{"formula": "vanadium aluminum carbide", "sg": "P6₃/mmc", "case": "Nbᵢ diffusion", "xc": "PBEsol on r2SCAN geometries", "remark": "not checked against measurements", "barrier to migration parallel to the (001) plane [eV]": 1.35, "upper bound on the 3D migration barrier [eV]": 4.76, "solution energy at the highest saddle point, relative to bulk Nb [eV]": 5.64}
{"formula": "titanium disilicide", "sg": "Fddd", "case": "rhodium diffusion by exchange with a vacancy, Rh substituting for Si with an Si vacancy as the initial state, lowest-energy solute-vacancy complex placing Rh on an Ti site, a < b < c setting", "xc": "PBEsol on r2SCAN geometries", "remark": "not checked against measurements; activation energies built on it missed their lab check", "3D migration barrier [eV]": 1.52, "energy of the highest solute–vacancy exchange transition state above the lowest-energy solute–vacancy pair [eV]": 1.58}
{"formula": "tantalum diboride", "sg": "P6/mmm", "case": "ruthenium diffusion by exchange with a vacancy, occupying the Ta lattice site, associated with a missing Ta atom", "xc": "optB86b-vdW on r2SCAN geometries", "remark": "not checked against measurements; activation energies built on it missed their lab check", "barrier to migration parallel to the (001) plane [eV]": 4.66, "upper bound on the 3D migration barrier [eV]": 7.65, "energy of the highest solute–vacancy exchange transition state above the lowest-energy solute–vacancy pair [eV]": 2.58}
{"formula": "hafnium mononitride", "sg": "Fm3̄m", "case": "interstitial vanadium diffusion", "xc": "RPBE on r2SCAN geometries", "remark": "not checked against measurements", "3D migration barrier [eV]": 0.86, "solution energy at the highest saddle point, relative to bulk V [eV]": 9.04}
{"formula": "molybdenum mononitride", "sg": "Pnma", "case": "scandium diffusion by exchange with a vacancy, substituting for Mo, with an Mo vacancy partner, cell setting b < c < a", "xc": "optB86b-vdW on r2SCAN geometries", "remark": "not checked against measurements; the perfect host can distort, which makes this less sure; a structure wasn't relaxed in its final electronic state; activation energies built on it missed their lab check", "barrier to migration parallel to the (100) plane [eV]": 3.08, "upper bound on the 3D migration barrier [eV]": 3.53, "energy of the highest solute–vacancy exchange transition state above the lowest-energy solute–vacancy pair [eV]": 2.18}
{"formula": "W2C", "sg": "P-31m", "case": "Sn migration by the interstitial mechanism", "xc": "RPBE on r2SCAN geometries", "remark": "not checked against measurements; a lower, disordered structure isn't counted", "barrier to migration parallel to the (001) plane [eV]": 0.79, "3D migration barrier [eV]": 2.24, "solution energy at the highest saddle point, relative to bulk Sn [eV]": 8.99}
{"formula": "tantalum mononitride", "sg": "P6̄m2", "case": "Crᵢ diffusion", "xc": "RPBE on r2SCAN geometries", "remark": "not checked against measurements", "barrier to migration parallel to the (001) plane [eV]": 3.15, "upper bound on the 3D migration barrier [eV]": 3.64, "solution energy at the highest saddle point, relative to bulk Cr [eV]": 11.51}
{"formula": "diffusion of the pair of substitutional Ta and a vacancy on Si sites along the (112)[1-10] symmetric tilt grain boundary in C11b MoSi2", "xc": "r²SCAN", "remark": "not checked against measurements", "migration activation energy E_a,m parallel to [11̄0] [eV]": 3.69, "migration activation energy E_a,m parallel to [111̄] [eV]": 5.04, "migration barrier along the easiest direction, referenced to bulk [eV]": 2.46, "migration barrier in the easiest direction minus the bulk's, plus the segregation energy [eV]": -0.30}
{"formula": "diffusion of the pair of substitutional Cl and a vacancy on Ir sites in bulk CsCl-type IrAl", "xc": "r²SCAN", "remark": "not checked against measurements", "migration activation energy [eV]": 4.92}
{"formula": "Mo3Si", "sg": "Pm-3n", "case": "Co migration by the interstitial mechanism", "xc": "RPBE on r2SCAN geometries", "remark": "not checked against measurements", "3D migration barrier [eV]": 0.73, "solution energy at the highest saddle point, relative to bulk Co [eV]": 5.02}
{"formula": "Ta₂AlC", "sg": "P6₃/mmc", "case": "cadmium diffusion by exchange with a vacancy, occupying the Al lattice site, associated with a missing Al atom", "xc": "RPBE on r2SCAN geometries", "remark": "not checked against measurements; activation energies built on it missed their lab check", "barrier to migration parallel to the (001) plane [eV]": 0.66, "energy of the highest solute–vacancy exchange transition state above the lowest-energy solute–vacancy pair [eV]": 0.54}
{"formula": "molybdenum monocarbide", "sg": "P6̄m2", "case": "tantalum diffusion by exchange with a vacancy, occupying the Mo lattice site, associated with a missing Mo atom", "xc": "optB86b-vdW on r2SCAN geometries", "remark": "not checked against measurements; activation energies built on it missed their lab check", "barrier to migration parallel to the (001) plane [eV]": 3.11, "upper bound on the 3D migration barrier [eV]": 3.24, "energy of the highest solute–vacancy exchange transition state above the lowest-energy solute–vacancy pair [eV]": 2.64}
{"formula": "Ru2Al3", "sg": "I4/mmm", "case": "Ir migration by the vacancy mechanism, on Al's site, paired with a vacancy of Al", "xc": "r²SCAN", "remark": "not checked against measurements; an upper bound; activation energies built on it missed their lab check", "barrier to migration parallel to the (001) plane [eV]": 1.45, "upper bound on the 3D migration barrier [eV]": 2.99, "energy of the highest solute–vacancy exchange transition state above the lowest-energy solute–vacancy pair [eV]": 0.71}
{"formula": "diniobium nitride", "sg": "P3̄1m", "case": "gold diffusion by exchange with a vacancy, occupying the Nb lattice site, associated with a missing Nb atom", "xc": "optB86b-vdW on r2SCAN geometries", "remark": "not checked against measurements; activation energies built on it missed their lab check", "barrier to migration parallel to the (001) plane [eV]": 3.43, "upper bound on the 3D migration barrier [eV]": 3.62, "energy of the highest solute–vacancy exchange transition state above the lowest-energy solute–vacancy pair [eV]": 0.82}